Calculated properties

At the r2SCAN+rVV10//rev-vdW-DF2 level, the H-transfer step from adsorbed CNH2 to the Ru(10-11) surface, CNH2* → CNH* + H* (remark: the same calculation in rev-vdW-DF2 missed its lab check) shows an activation barrier from the adsorbed reactant of 1.27 eV. At the rev-vdW-DF2 level, the reaction SiH2N(CH3)2* → N(CH3)2* + SiH2* on Mo(111) (remark: this method missed its lab check) shows an activation barrier from the adsorbed reactant of 0.62 eV.